DFT results

* regular C-C bond with added H and OH near the interface of SiO2 on the polar faces of 4H-SiC (model 4), 1.1 Å deep in 4H-SiC, interface 1, Si-face (0001) 4H-SiC/SiO2: r²SCAN (remark: one site in one model; a lower structure may be missing; the defect moves or rebonds away from this site; a nearby site is lower; a lower state of another sort isn't counted; its depth differs with its charge; the same calculation in HSE06 missed its lab check) thermodynamic charge-state transition energy (+2/+1) measured from the valence band top of 4H-SiC 0.54 eV